First-principles data

| formula | space group | method | remark | total magnetic moment per atom [Bohr magnetons per atom] |
|---|---|---|---|---|
| KVMoCl6 | #1 | r²SCAN+U+rVV10 | - | 0.00 |
| Mg3Pd2Bi | #123 | DFT (r2SCAN) | - | 0.00 |
| RbPaS3 | #140 | DFT (r2SCAN) | - | 0.00 |
| ordered ReTe0.5Se1.5 | #2 | r²SCAN+rVV10 | - | 0.00 |
| Co2ZrIn | #225 | DFT (PBE) | - | 0.26 |
| SrPd2AuSi2 | #65 | DFT (r2SCAN) | - | 0.00 |
| VOs2Be | #225 | DFT (r2SCAN) | - | 0.00 |
| Zr4CoP | #124 | DFT (r2SCAN) | the magnetic order is undecided | 0.01 |
| Li2V3WO8 | #12 | r²SCAN+U | the magnetic order is undecided | 0.36 |
| Sr2SbI | #166 | r²SCAN+rVV10 | - | 0.00 |
| Cu2FeGeSe4 | #121 | DFT (r2SCAN) | - | 0.00 |
| KAuTe | #74 | DFT (r2SCAN) | - | 0.00 |
| MnCo2Ga5 | #131 | DFT (r2SCAN) | - | 0.82 |
| YFe2Co3 | #65 | DFT (r2SCAN) | - | 1.66 |
| SrSi2O2N2 | #36 | DFT (r2SCAN) | - | 0.00 |
| Mn4VO5 | #11 | r²SCAN+U | - | 0.00 |
| Ca2LuF7 | P-1 | DFT (r2SCAN) | - | 0.00 |
| Li3NiFe5F18 | #150 | r²SCAN+U | - | 0.78 |
| Ta4RuC3 | #187 | DFT (r2SCAN) | - | 0.00 |
| RbClO4 | #141 | DFT (r2SCAN) | - | 0.00 |
| CsMg4Sb2P | #123 | r²SCAN+rVV10 | - | 0.00 |
| LiMgAs | #129 | DFT (r2SCAN) | - | 0.00 |
| NaB2F7 | #18 | DFT (PBE) | - | 0.00 |
| PaU2Sb2N3 | P4/nmm | DFT (r2SCAN) | the magnetic order is undecided | 0.49 |
| Hf4CuIn2 | #65 | DFT (r2SCAN) | - | 0.00 |
| EuPd3 | Pm-3m | DFT (PBE) | - | 1.62 |
| RbIn5S8 | C2/m | r²SCAN+rVV10 | - | 0.00 |
| TlSbO2 | #15 | HSE06+D3 | - | 0.00 |
| Co3GeSi2 | #19 | DFT (r2SCAN) | - | 0.00 |
| CsRbInGa2 | #139 | DFT (r2SCAN) | - | 0.00 |
| Cs3YBr6 | #14 | DFT (r2SCAN) | - | 0.00 |
| Rb2YInF6 | #15 | DFT (r2SCAN) | - | 0.00 |